Computed values

At the r²SCAN+U level, the (001) surface of SrV4O9 (P4/n) (ending in Sr over 4 O and 4 V) shows a surface energy σ of 0.49 J/m2. At the r2SCAN meta-GGA level, the Zn2V2O7 (001) surface (P-1) (outermost layer O, subsurface O and Zn) shows a surface energy σ of 0.48 J/m2. At the r2SCAN meta-GGA level, the BiAlO3 (11-20) surface (R3m) (outermost layer O, subsurface BiAlO) shows a surface energy σ of 1.30 J/m2. According to r2SCAN meta-GGA, the NbO2 (001) surface (I41/amd) (outermost layer NbO2, subsurface NbO2) has a surface energy σ of 0.93 J/m2. At the r²SCAN+rVV10 level, the ordered Hg0.5Cd0.5S (11-20) surface (R3m) (outermost layer HgCdS2, subsurface HgCdS2) shows a surface energy σ of 0.47 J/m2. According to r2SCAN meta-GGA, the Ag2Zn2F7 (110) surface (Fd-3m) (outermost layer a half layer of AgZn, subsurface 2 F) has a surface energy σ of 0.64 J/m2. At the r2SCAN meta-GGA level, the Hf2Te (20-1) surface (C2/m) (outermost layer Te, subsurface Hf and Hf) shows a surface energy σ of 1.07 J/m2. According to r²SCAN+rVV10, the rock-salt TmSb (110) surface (outermost layer TmSb, subsurface TmSb) has a surface energy σ of 1.37 J/m2. According to r2SCAN meta-GGA, a (001)-oriented surface of yttrium aluminium monoclinic (Y4Al2O9) (outermost layer O, subsurface O and Y) has a surface energy σ of 1.75 J/m2. At the r2SCAN meta-GGA level, the (110) surface of Sc3SiSe2 (C2/c) (ending in half a plane of Sc over Se) shows a surface energy σ of 1.09 J/m2. According to r²SCAN+rVV10, the (101) surface of Ba2OTe (P4/nmm) (ending in Te over Ba) has a surface energy σ of 0.80 J/m2. At the r²SCAN+U level, the Ba2CrO4 (001) surface (P21/c) (outermost layer Ba, subsurface O, pattern: 2 of 2 that end so) shows a surface energy σ of 0.61 J/m2. According to r²SCAN+U, the Co2FeO4 (110) surface (Imma) (outermost layer a half layer of Co, subsurface CoFeO4) has a surface energy σ of 1.38 J/m2. At the r2SCAN meta-GGA level, the GdCo2Si2 (101) surface (I4/mmm) (outermost layer a half layer of Gd, subsurface Co) shows a surface energy σ of 2.17 J/m2. According to r2SCAN meta-GGA, the BaNdInO4 (001) surface (P21/c) (outermost layer O, subsurface In) has a surface energy σ of 1.11 J/m2. At the r2SCAN meta-GGA level, the Y2MgHfO6 (010) surface (P21/c) (outermost layer 2 O, subsurface YO) shows a surface energy σ of 1.52 J/m2. At the r2SCAN meta-GGA level, the BaMnAsF (112) surface (P4/nmm) (outermost layer BaAs, subsurface Mn2F2) shows a surface energy σ of 0.82 J/m2. At the r2SCAN meta-GGA level, the MoGa4 (100) surface (Im-3m) (outermost layer a half layer of Mo, subsurface 4 Ga) shows a surface energy σ of 1.72 J/m2. According to r²SCAN+U, the SrCrF6 (11-1) surface (C2/m) (outermost layer 2 F, subsurface SrCrF2) has a surface energy σ of 0.23 J/m2. At the r2SCAN meta-GGA level, the SrMgGe (101) surface (Pnma) (outermost layer SrGe, subsurface Sr) shows a surface energy σ of 0.72 J/m2. According to r²SCAN+rVV10, the (10-1) surface of SO3 (P21/c) (ending in O over S) has a surface energy σ of 0.14 J/m2. At the r2SCAN meta-GGA level, the AgAuS4 (010) surface (P2/c) (outermost layer Ag, subsurface 2 S) shows a surface energy σ of 0.30 J/m2. At the r²SCAN+U level, the MgMn(CO3)2 (10-11) surface (R-3) (outermost layer a half layer of MgO2, subsurface CO) shows a surface energy σ of 0.91 J/m2. According to r2SCAN meta-GGA, the (21-3) surface of Y4Zr3O12 (P-1) (ending in Y2ZrO6 over Zr) has a surface energy σ of 1.36 J/m2.